Calculated properties

We ran transition-state theory with Eckart tunneling on r2SCAN-D4//ωB97X-D3(BJ) on the homogeneous gas-phase silylation step VCl4 + SiH4 → V(SiH3)Cl3 + HCl (remark: not checked against measurements) and found that its log₁₀ of the rate coefficient in cm³ molecule⁻¹ s⁻¹ at 100 °C in the high-pressure limit is -33.7, its log₁₀ of the rate coefficient in cm³ molecule⁻¹ s⁻¹ at 200 °C in the high-pressure limit is -29.1, its log₁₀ of the rate coefficient in cm³ molecule⁻¹ s⁻¹ at 300 °C in the high-pressure limit is -26.1 and its log₁₀ of the rate coefficient in cm³ molecule⁻¹ s⁻¹ at 400 °C in the high-pressure limit is -23.9.